Task: estimate the PBEsol on r²SCAN geometries result for a Pd substitutional on B in TaB₂ (tantalum diboride) [P6/mmm, hexagonal] (remark: not checked against measurements).
Answer: solution energy (against bulk Pd and bulk B) 2.02 eV

Task: estimate the PBEsol on r²SCAN geometries result for an Y substitutional on Nb in NbN (niobium nitride) [P-6m2, hexagonal] (remark: not checked against measurements).
Answer: solution energy (against bulk Y and bulk Nb) 1.20 eV

Q: What does r²SCAN+rVV10 give for one Kr atom in amorphous GeSe2 (at one cell's lowest site, centred 1.89 Å from the nearest atom of the undisturbed glass, closest contact Kr to Se 3.53 Å) (remark: not checked against measurements; a learned potential made the glass; counted from a lower form of the glass)?
A: The solution energy (from the free gas, negative if bound) is -0.17 eV and the zero-point correction to the solution energy is 0.01 eV.

Q: What does RPBE on r²SCAN geometries give for a Pd substitutional on C in NbC (niobium carbide) [Fm-3m, cubic] (remark: not checked against measurements; the ideal crystal is unstable in this method)?
A: The solution energy (against bulk Pd and diamond) is 3.04 eV.

Q: What does PBEsol on r²SCAN geometries give for a Pd substitutional on C in MoC (molybdenum monocarbide) [P-6m2, hexagonal] (remark: not checked against measurements)?
A: The solution energy (against bulk Pd and diamond) is 6.92 eV.

Q: What does r²SCAN give for Ga on Ni's site in Ni3Si [Pm-3m] (remark: not checked against measurements)?
A: The solution energy (against bulk Ga and bulk Ni) is 0.16 eV.

Q: What does RPBE on r²SCAN geometries give for Ti on Sc's site in ScAl [Pm-3m] (rich limits set by the pure elements or spontaneous vacancies, ignoring other compounds) (remark: not checked against measurements)?
A: The solution energy (Sc-rich, Ti from bulk Ti) is 0.54 eV and the solution energy (Al-rich, Ti from bulk Ti) is -0.32 eV.

Task: estimate the PBE0-D3(BJ) on r²SCAN+rVV10 geometries result for one N2 molecule in amorphous CaMgSi2O6 (at one cell's lowest site, centred 2.09 Å from the nearest atom of the undisturbed glass, closest contact N to O 2.60 Å) (remark: not checked against measurements; a learned potential made the glass; bonds of the glass change).
Answer: solution energy (from the free gas, negative if bound) 0.63 eV

Q: What does PBEsol on r²SCAN geometries give for a substitutional Sn dopant in Re (rhenium) [P6₃/mmc, hexagonal] (remark: not checked against measurements)?
A: The solution energy (against bulk Sn) is 1.31 eV.

Task: estimate the PBEsol on r²SCAN geometries result for a La substitutional on Pt in PtAl₂ (platinum dialuminide) [Fm-3m, cubic] (remark: not checked against measurements).
Answer: solution energy (against bulk La and bulk Pt) 3.45 eV

Q: What does r²SCAN give for B bound to the Mo vacancy in Mo₂C (dimolybdenum carbide) [Pbcn, orthorhombic] (B coordinated by 1 C and 4 Mo, vacancy formation energy included, B from B₂H₆ releasing H₂, removed Mo referenced to elemental Mo) (remark: not checked against measurements)?
A: The solution energy (without zero-point energy) is 2.48 eV and the solution energy (with zero-point energy) is 2.13 eV.

Q: What does optB86b-vdW on r²SCAN geometries give for Na on Mo's site in Mo3Si [Pm-3n] (remark: not checked against measurements)?
A: The solution energy (against bulk Na and bulk Mo) is 3.28 eV.